DFT results

Q: What does DFT-r2SCAN give for RuAl (Pm-3m) (in shear on (123) along [11-1], other stresses relaxed) (remark: run without spin, though a magnetic state lies lower at the highest stress; past the first instability in r2SCAN)?
A: The frequency of the softest non-translational phonon mode in a small supercell under 21% shear strain (negative values denote imaginary modes) is -2.56 THz and the frequency of the softest non-translational phonon mode in a small supercell under 24.5% shear strain (negative values denote imaginary modes) is -3.98 THz.

Task: estimate the DFT-r2SCAN result for Ru (P63/mmc) (under a constant hydrostatic tension of 2 GPa, in shear on (0001) along [1-100], other stresses relaxed, stress and strain counted from the hydrostatic state).
Answer: frequency of the softest non-translational phonon mode in a small supercell under 12.2% shear strain (negative values denote imaginary modes) 2.62 THz

Task: estimate the DFT-r2SCAN result for cubic TiN (Fm-3m, cubic) (under equibiaxial tensile strain in the (111) plane, relaxed along the normal).
Answer: frequency of the softest non-translational phonon mode in a small supercell under 6% biaxial strain (negative values denote imaginary modes) 2.88 THz and frequency of the softest non-translational phonon mode in a small supercell under 8% biaxial strain (negative values denote imaginary modes) 1.40 THz

Task: estimate the DFT-r2SCAN result for trigonal SiO2 (P3_121, trigonal) (α-quartz form, balanced biaxial tensile strain parallel to (0001), with Poisson relaxation along the normal) (remark: past the first instability in r2SCAN).
Answer: frequency of the softest non-translational phonon mode in a small supercell under 34% biaxial strain (negative values denote imaginary modes) -1.77 THz, frequency of the softest non-translational phonon mode in a small supercell under 36% biaxial strain (negative values denote imaginary modes) -7.41 THz and frequency of the softest non-translational phonon mode in a small supercell under 38% biaxial strain (negative values denote imaginary modes) -10.15 THz

Q: What does DFT-r2SCAN give for Al2O3 (R-3c) (corundum-type structure, in shear on (01-12) along [0-111], other stresses relaxed)?
A: The frequency of the softest non-translational phonon mode in a small supercell under 17.5% shear strain (negative values denote imaginary modes) is 4.93 THz.

Q: What does DFT-r2SCAN give for monoclinic Ga2O3 (C2/m, monoclinic) (β-gallia-type structure, axes b < c < a, β = 104°, in hydrostatic tension) (remark: past the first instability in r2SCAN)?
A: The lowest phonon frequency at 4% mean linear strain (small-supercell wavevectors, translational modes excluded, negative if imaginary) is 2.91 THz and the lowest phonon frequency at 4.5% mean linear strain (small-supercell wavevectors, translational modes excluded, negative if imaginary) is 2.60 THz.

Q: What does DFT-r2SCAN give for C (Fd-3m) (in compression along [110], other stresses relaxed)?
A: The lowest vibrational frequency of a small supercell strained 22% in compression (rigid translations removed, imaginary shown as negative) is 15.21 THz.

Q: What does DFT-r2SCAN give for cubic Ir (Fm-3m, cubic) (under uniaxial compression along [100], all other stress components relaxed)?
A: The lowest vibrational frequency of a small supercell strained 8% in compression (rigid translations removed, imaginary shown as negative) is 1.63 THz.

Task: estimate the DFT-r2SCAN result for cubic Rh (Fm-3m, cubic) ((111)[11-2] shear at a constant hydrostatic pressure of 8 GPa, other stress components relaxed, stress and strain relative to the hydrostatic state).
Answer: frequency of the softest non-translational phonon mode in a small supercell under 12.2% shear strain (negative values denote imaginary modes) 1.33 THz

Task: estimate the DFT-r2SCAN result for cubic Mo (Im-3m, cubic) (uniaxial tension along [100] superimposed on a constant hydrostatic pressure of 4 GPa, other stress components relaxed, stress and strain relative to the hydrostatic state).
Answer: lowest phonon frequency at 12.5% tensile strain (small-supercell wavevectors, translational modes excluded, negative if imaginary) 1.73 THz

Q: What does DFT-r2SCAN give for TiAl (P4/mmm) (L10 structure, in tension along [001], other stresses relaxed) (remark: past the first instability in r2SCAN)?
A: The lowest phonon frequency at 20% tensile strain (small-supercell wavevectors, translational modes excluded, negative if imaginary) is 2.53 THz and the lowest phonon frequency at 30% tensile strain (small-supercell wavevectors, translational modes excluded, negative if imaginary) is -0.69 THz.

Task: estimate the DFT-r2SCAN result for hexagonal GaN (P6_3mc, hexagonal) (WZ, [10-10] tension, other σ_ij = 0).
Answer: lowest phonon frequency at 17.5% tensile strain (small-supercell wavevectors, translational modes excluded, negative if imaginary) 3.16 THz